First-principles data

When Nb substituting for Hf in Hf2Si (I4/mcm) (1 in 16) is calculated with HSE06 hybrid DFT, the density of states within about 0.4 eV of the Fermi level is 0.297 states/eV per atom.
We ran AM05 on a neutral Ni antisite on the Ge site (Ni_Ge) (site 2 of 3) in strontium nickel germanide (SrNiGe2) (P2/m, #10) (supercell of 32 atoms) and found that its density of states within about 0.4 eV of the Fermi level is 0.532 states/eV per atom.